DFT results

[r2SCAN+rVV10] Ta7S12 (P-31m) (remark: the magnetic order is undecided): magnetization M = 0.00 μB/atom
[r2SCAN+rVV10] KAg2PrI6 (C2) (remark: 4f moments left out): magnetization M = 0.00 μB/atom
[r²SCAN] Li2CaSnO4 (I-42m): magnetization M = 0.00 μB/atom
[r2SCAN+U] Lu24Cu23InO72 (P-1): magnetization M = 0.00 μB/atom
[HSE06] KMgBO3 (P2_13): magnetization M = 0.00 μB/atom
[r²SCAN] SmTl2 (Cmmm) (remark: 4f moments left out): magnetization M = 0.00 μB/atom
[r²SCAN] LiNbO3-type ZnTiO3: magnetization M = 0.00 μB/atom
[r²SCAN] TaNiB2 (Pnma): magnetization M = 0.00 μB/atom
[r²SCAN] ordered Sn0.8Ge0.2Te0.8Se0.2 (R3m): magnetization M = 0.00 μB/atom
[r2SCAN+rVV10] MgBe2Te3 (Cc): magnetization M = 0.00 μB/atom
[r²SCAN] Sc2IrO6 (P321): magnetization M = 0.00 μB/atom
[r2SCAN+rVV10] ScMo (P4/nmm): magnetization M = 0.00 μB/atom
[HSE06] NbO2 (P2_1/c): magnetization M = 0.00 μB/atom
[r2SCAN+rVV10] V3O2Te4 (C2/m) (remark: the magnetic order is undecided): magnetization M = 0.60 μB/atom
[r2SCANh] Ag16Cd8RhSi7O32 (P1) (remark: the magnetic order is undecided): magnetization M = 0.02 μB/atom
[r²SCAN] spinel CdAl2Se4: magnetization M = 0.00 μB/atom
[r2SCAN+rVV10] SnICl (Pnma): magnetization M = 0.00 μB/atom
[r²SCAN] Ba3Mn2IrO9 (R-3m): magnetization M = 0.00 μB/atom
[r²SCAN] Zr2TaSi2 (P4/mbm): magnetization M = 0.00 μB/atom
[r²SCAN] double perovskite Sr2CaTeO6: magnetization M = 0.00 μB/atom
[r2SCAN+rVV10] Sr2Zn3Ge (Pmm2): magnetization M = 0.00 μB/atom
[r²SCAN] Nb4BeC2 (Cmcm): magnetization M = 0.00 μB/atom
[r²SCAN] KCdP (P4/nmm): magnetization M = 0.00 μB/atom
[r2SCAN+rVV10] AgGe3Te4 (Pm-3m): magnetization M = 0.00 μB/atom